Computed values

HfZrS4 [C2/m], sheet, 3 layers by r²SCAN+D3(BJ) => average nearest-neighbor distance ⟨dNN⟩ 2.545 Å, vertical height h between the lowest and highest atoms 14.63 Å, mean interlayer distance 5.875 Å
Al1 Pt3(101) surface [I4/mcm, tetragonal], t_film = 4.5 Å by PBEsol => average nearest-neighbor distance ⟨dNN⟩ 2.621 Å, film thickness (nucleus to nucleus) 2.205 Å, shortest nearest-neighbor distance 2.618 Å
O3 Sr1 Zr1(100) surface [Pnma, orthorhombic], t_film = 5.9 Å by PBE => average nearest-neighbor distance ⟨dNN⟩ 2.096 Å, film thickness (nucleus to nucleus) 4.827 Å, shortest nearest-neighbor distance 1.947 Å
stishovite (SiO2), (100) slab, t_film = 8.4 Å by PBEsol => average nearest-neighbor distance ⟨dNN⟩ 1.735 Å, film thickness (nucleus to nucleus) 8.091 Å, shortest nearest-neighbor distance 1.692 Å
Al1 Ga1 O3(11-20) surface [R3c, rhombohedral], t_film = 9.8 Å by PBEsol => average nearest-neighbor distance ⟨dNN⟩ 1.858 Å, film thickness (nucleus to nucleus) 9.343 Å, shortest nearest-neighbor distance 1.759 Å
In2 Se1 Te1 [R3m, rhombohedral], nanosheet, 2L by PBE+D3(BJ) => average nearest-neighbor distance ⟨dNN⟩ 2.755 Å, vertical height h between the lowest and highest atoms 13.96 Å, mean interlayer distance 8.482 Å
monoclinic CoSb2(001) surface [P2_1/c, monoclinic], t_film = 5.8 Å by PBE => average nearest-neighbor distance ⟨dNN⟩ 2.463 Å, film thickness (nucleus to nucleus) 3.502 Å, shortest nearest-neighbor distance 2.436 Å
Ge2 Pd1 Pt1(010) surface [Pmc2_1, orthorhombic], t_film = 12.3 Å by PBEsol => average nearest-neighbor distance ⟨dNN⟩ 2.463 Å, film thickness (nucleus to nucleus) 10.97 Å, shortest nearest-neighbor distance 2.429 Å
WCrSi4 [Cmmm], (100) surface, 4.4 Å film by LDA (remark: doubtful) => average nearest-neighbor distance ⟨dNN⟩ 2.420 Å, film thickness (nucleus to nucleus) 2.375 Å, shortest nearest-neighbor distance 2.397 Å
Ag1 P2 S6 Sc1 [P-31c, trigonal], nanosheet, 2L by PBE+D3(BJ) => average nearest-neighbor distance ⟨dNN⟩ 2.158 Å, vertical height h between the lowest and highest atoms 9.710 Å, mean interlayer distance 6.336 Å
Ti1 W7(010) surface [Cmmm, orthorhombic], t_film = 8.9 Å by r2SCAN => average nearest-neighbor distance ⟨dNN⟩ 2.690 Å, film thickness (nucleus to nucleus) 6.886 Å, shortest nearest-neighbor distance 2.671 Å
cuprite-type Ag2O(111) surface, t_film = 5.4 Å by PBEsol => average nearest-neighbor distance ⟨dNN⟩ 2.045 Å, film thickness (nucleus to nucleus) 4.172 Å, shortest nearest-neighbor distance 2.017 Å
Ge1 Mg1 N2(11-20) surface [P3m1, trigonal], t_film = 6.4 Å by PBEsol => average nearest-neighbor distance ⟨dNN⟩ 1.859 Å, film thickness (nucleus to nucleus) 5.261 Å, shortest nearest-neighbor distance 1.748 Å
Hf2 S6 Zr1 [C2/m, monoclinic], nanosheet, 2L by PBE+D3(BJ) => average nearest-neighbor distance ⟨dNN⟩ 2.544 Å, vertical height h between the lowest and highest atoms 8.692 Å, mean interlayer distance 5.774 Å
Al4 As2 In1 P3(100) surface [Imm2, orthorhombic], t_film = 8.0 Å by PBEsol => average nearest-neighbor distance ⟨dNN⟩ 2.383 Å, film thickness (nucleus to nucleus) 6.932 Å, shortest nearest-neighbor distance 2.332 Å
In(0001) surface [R-3m, rhombohedral], t_film = 14.2 Å by PBE => average nearest-neighbor distance ⟨dNN⟩ 3.353 Å, film thickness (nucleus to nucleus) 11.30 Å, shortest nearest-neighbor distance 3.353 Å
Co1 Fe1 Ni1(110) surface [I4mm, tetragonal], t_film = 8.7 Å by PBEsol => average nearest-neighbor distance ⟨dNN⟩ 2.408 Å, film thickness (nucleus to nucleus) 6.979 Å, shortest nearest-neighbor distance 2.362 Å
Mg2SSe [R3m], (11-20) surface, 8.3 Å film by PBE => average nearest-neighbor distance ⟨dNN⟩ 2.439 Å, film thickness (nucleus to nucleus) 6.732 Å, shortest nearest-neighbor distance 2.376 Å
O4 P1 Sb1 [P2_1/m, monoclinic], nanosheet, 1L nanosheet by PBE+D3(BJ) => average nearest-neighbor distance ⟨dNN⟩ 1.626 Å, vertical height h between the lowest and highest atoms 3.095 Å, lattice parameter a 4.784 Å, lattice constant b 6.792 Å
Cr1 P1(11-20) surface [P6_3/mmc, hexagonal], t_film = 4.5 Å by LDA (remark: doubtful) => average nearest-neighbor distance ⟨dNN⟩ 2.195 Å, film thickness (nucleus to nucleus) 3.138 Å, shortest nearest-neighbor distance 2.170 Å
B6N3AsP2 [P31m], (10-10) surface, 4.3 Å film by LDA => average nearest-neighbor distance ⟨dNN⟩ 1.586 Å, film thickness (nucleus to nucleus) 3.467 Å, shortest nearest-neighbor distance 1.411 Å
Ge1 Si3 Ti1 Zr1(100) surface [C2, monoclinic], t_film = 4.3 Å by PBEsol => average nearest-neighbor distance ⟨dNN⟩ 2.492 Å, film thickness (nucleus to nucleus) 2.422 Å, shortest nearest-neighbor distance 2.412 Å
W2GeSi [P-6m2], (11-20) surface, 4.7 Å film by PBEsol => average nearest-neighbor distance ⟨dNN⟩ 2.467 Å, film thickness (nucleus to nucleus) 3.908 Å, shortest nearest-neighbor distance 2.384 Å
Bi2 Ca1(001) surface [Cmcm, orthorhombic], t_film = 11.3 Å by PBEsol => average nearest-neighbor distance ⟨dNN⟩ 3.201 Å, film thickness (nucleus to nucleus) 9.217 Å, shortest nearest-neighbor distance 3.015 Å
Al1 Fe3(110) surface [Fm-3m, cubic], t_film = 6.1 Å by PBE => average nearest-neighbor distance ⟨dNN⟩ 2.464 Å, film thickness (nucleus to nucleus) 4.272 Å, shortest nearest-neighbor distance 2.416 Å
MnP-type PdGe(010) surface, t_film = 7.2 Å by PBEsol => average nearest-neighbor distance ⟨dNN⟩ 2.454 Å, film thickness (nucleus to nucleus) 5.265 Å, shortest nearest-neighbor distance 2.433 Å
Ga1 In1 Sb2(010) surface [Cm, monoclinic], t_film = 11.4 Å by PBEsol => average nearest-neighbor distance ⟨dNN⟩ 2.871 Å, film thickness (nucleus to nucleus) 9.430 Å, shortest nearest-neighbor distance 2.813 Å
Co1 Fe3(010) surface [Cmmm, orthorhombic], t_film = 4.0 Å by PBEsol => average nearest-neighbor distance ⟨dNN⟩ 2.359 Å, film thickness (nucleus to nucleus) 1.947 Å, shortest nearest-neighbor distance 2.294 Å
Al5 In1 S2 Se3 Te1, nanosheet by PBEsol => average nearest-neighbor distance ⟨dNN⟩ 2.423 Å, vertical height h between the lowest and highest atoms 5.139 Å, lattice parameter a 6.483 Å, lattice constant b 11.28 Å, In–neighbour distance averaged over the 4 closest atoms 2.661 Å, Al–neighbour distance averaged over the 4 closest atoms 2.475 Å
N3 Nb1 Ti2(001) surface [Immm, orthorhombic], t_film = 13.7 Å by PBE => average nearest-neighbor distance ⟨dNN⟩ 2.100 Å, film thickness (nucleus to nucleus) 12.24 Å, shortest nearest-neighbor distance 2.011 Å
Hf1 N2 W1(11-20) surface [P-6m2, hexagonal], t_film = 5.9 Å by PBE => average nearest-neighbor distance ⟨dNN⟩ 2.044 Å, film thickness (nucleus to nucleus) 4.976 Å, shortest nearest-neighbor distance 2.009 Å
N4 Nb1 Sc2 Ta1(11-20) surface [P-6m2, hexagonal], t_film = 4.6 Å by PBE => average nearest-neighbor distance ⟨dNN⟩ 2.026 Å, film thickness (nucleus to nucleus) 3.091 Å, shortest nearest-neighbor distance 1.934 Å